Simulation summary

formula  symmetry  method  ΔH_f [eV per atom]
orthorhombic WTi₃O₈  C222  DFT (PBEsol)  -2.81